Computed values

Crystal  Symmetry  System  Theory  Remark  Result  experiment
Hf-Cr-Al compound HfCr<sub>4</sub>Al<sub>3</sub>  P4/mmm, #123  same cell size and shape as TaCr<sub>4</sub>Al<sub>3</sub>  DFT (PBEsol)  -  average DOS within approximately ±0.2 eV of the Fermi level 0.749 states/eV per atom; spin polarisation in the vicinity of the Fermi level -10.66 %; maximum spin magnetic moment on a single atom 2.402 μ_B; orbital part of the moment on the most strongly magnetic element -0.030 μ_B  -
tantalum tungsten niobium selenide (Ta<sub>2</sub>WNbSe<sub>8</sub>)  P-6m2, #187  -  r2SCAN+rVV10  -  calculated band-gap energy 0.00 eV  -
GaAl5P4As2  Cm  +1% biaxial strain in the (001) plane  r2SCAN meta-GGA  -  m<sub>e</sub>* 0.27 m0  -
Ti-Co compound TiCo<sub>7</sub>  P-6m2, #187  -1.5% biaxial strain parallel to (0001)  DFT (PBEsol)  -  average DOS within approximately ±0.2 eV of the Fermi level 1.131 states/eV per atom; spin polarisation in the vicinity of the Fermi level -48.55 %; maximum spin magnetic moment on a single atom 1.373 μ_B; ΔE vs. the undeformed cell 7.298 meV per atom; average in-plane stress (tensile positive) -7.420 GPa  -
LiLuO2  I41/amd  -0.75% biaxial strain in the (110) plane  r2SCAN meta-GGA  -  m<sub>e</sub>* 0.45 m0  -
Ru-Pt-Ni compound Ru<sub>6</sub>PtNi<sub>2</sub>  P-3m1, #164  -  HISS  -  volume 12.9 Å3/atom  -
zirconium palladium nickel arsenide (Zr<sub>3</sub>PdNi<sub>3</sub>As<sub>4</sub>)  Pm, #6  -  r2SCAN meta-GGA  -  lattice constant a 6.513 Å; b lattice parameter 3.856 Å; cell length c 7.276 Å; mass density 7.780 g/cm³; nearest-neighbor distance averaged over all atoms 2.483 Å; cell angle beta (conventional cell) 91.42 °  -
OSb<sub>3</sub>Se<sub>3</sub>  P6<sub>3</sub>/m, #176  -  WC  doubtful  average DOS within approximately ±0.4 eV of the Fermi level 0.278 states/eV per atom  -
zinc selenide (ZnSe)  R3m, #160  +1.5% biaxial strain parallel to (0001)  HSE06 hybrid DFT  -  calculated band-gap energy 2.22 eV  unstrained ZnSe (F-43m): band gap = 2.67 eV (300 K, direct)
Sc2Ni6B  Fm-3m  -  PET-OMat-S (machine-learned potential)  -  polycrystalline longitudinal elastic wave velocity v<sub>l</sub> 5.580 km/s; v<sub>t</sub> (polycrystal) 2.437 km/s; Debye temperature from elastic constants 357.8 K  -
V-Fe-Al compound VFe<sub>5</sub>Al<sub>2</sub>  R-3m, #166  -  PBEsol+DMFT  -  calculated band-gap energy 0.00 eV  -
barium aluminum lead oxide (BaAl<sub>2</sub>PbO<sub>6</sub>)  R-3, #148  -  HSE06 hybrid DFT  -  m<sub>e</sub>* 0.48 m0  -
BaCuO<sub>4</sub>P  I-4, #82  -  r2SCAN meta-GGA  -  enthalpy of formation -2.35 eV per atom  -
YSnGe  P63/mmc  -  HSE06 hybrid DFT  doubtful  average DOS within approximately ±0.2 eV of the Fermi level 0.462 states/eV per atom  -
ScCuGa2  Cmcm  -  r2SCAN+SOC  -  volume 15.9 Å3/atom  -
ordered MnAl<sub>1.5</sub>Ga<sub>1.5</sub>  Cmm2, #35  -  HISS  -  average DOS within approximately ±0.2 eV of the Fermi level 0.320 states/eV per atom; spin polarisation in the vicinity of the Fermi level -17.03 %; maximum spin magnetic moment on a single atom 3.840 μ_B  -
Ba-Ag-Sn-Bi compound Ba<sub>2</sub>Ag<sub>4</sub>Sn<sub>3</sub>Bi  P-4m2, #115  -  HSE06 hybrid DFT  -  calculated band-gap energy 0.00 eV  -
MoSSe<sub>3</sub>Sn  Pm, #6  -  BEEF-vdW  -  average DOS within approximately ±0.2 eV of the Fermi level 0.373 states/eV per atom  -
F<sub>6</sub>InP  R-3, #148  -  DFT (PBEsol)  -  reciprocal of the direction-averaged inverse hole effective mass 2.881 m0  -
Cu<sub>2</sub>Rb<sub>2</sub>STe  Amm2, #38  -  HSE06 hybrid DFT  -  volume 35.4 Å3/atom  -
AsCsNa<sub>2</sub>O<sub>4</sub>  I-42m, #121  -  TASK  -  m<sub>e</sub>* 0.61 m0  -
D019 Co<sub>3</sub>Mo  -  +1% (0001) biaxial strain, out-of-plane dimension fixed  DFT-LDA  -  average DOS within approximately ±0.2 eV of the Fermi level 1.040 states/eV per atom; spin polarisation in the vicinity of the Fermi level 0.07 %; maximum spin magnetic moment on a single atom 0.091 μ_B  -
Li-Cu-In compound Li<sub>6</sub>Cu<sub>2</sub>In  Immm, #71  -  BLYP  -  average DOS within approximately ±0.2 eV of the Fermi level 0.359 states/eV per atom  -
C<sub>16</sub>H<sub>4</sub>Br<sub>4</sub>N<sub>4</sub>  P-1, #2  +3.6% biaxial strain parallel to (100)  DFT-LDA  -  reciprocal of the direction-averaged inverse hole effective mass 2.600 m0  -
Ag-Cu compound AgCu<sub>5</sub>  P-62m, #189  -  MS2  -  average DOS within approximately ±0.2 eV of the Fermi level 0.311 states/eV per atom  -
hexagonal WC  P-6m2  -3% uniaxial strain along [11-20]  PET-OMat-S (machine-learned potential)  -  ΔE vs. the undeformed cell 19.70 meV per atom; longitudinal stress in uniaxial tension (+) or compression (−) -20.29 GPa  -
barium gadolinium sulfide (BaGdS<sub>2</sub>)  R-3m, #166  -  SCAN+rVV10  -  magnetization M 1.80 μB per atom  -
barium cobalt arsenide (BaCo<sub>6</sub>As<sub>2</sub>)  P4/mmm, #123  -  BEEF-vdW  -  calculated band-gap energy 0.00 eV  -
zinc aluminum hafnium nitride (ZnAl<sub>2</sub>HfN<sub>4</sub>)  I-42m, #121  -  HSE06 hybrid DFT  -  calculated minimum direct band gap 4.496 eV  -
ruthenium bismuth oxide (Ru<sub>2</sub>BiO<sub>6</sub>)  P-31m, #162  -  LAK  doubtful: it includes the strain energy of another functional's geometry  enthalpy of formation -1.24 eV per atom  -
Ni-Cu compound NiCu<sub>6</sub>  R-3, #148  -  r2SCAN meta-GGA  -  lattice constant a 6.655 Å; cell length c 6.161 Å; mass density 9.275 g/cm³; nearest-neighbor distance averaged over all atoms 2.497 Å  -
Ba-Au-Bi compound BaAu<sub>2</sub>Bi<sub>4</sub>  Cmmm, #65  -  rev-vdW-DF2  -  enthalpy of formation -0.33 eV per atom  -